{"compound": "Zr6MnIn2", "space_group": "P-62m", "method": "r²SCAN", "volume [Å³ per atom]": 21.6}
{"compound": "tetragonal BaCa3Sr2", "space_group": "P4/mmm", "method": "HSE", "volume [Å³ per atom]": 52.2}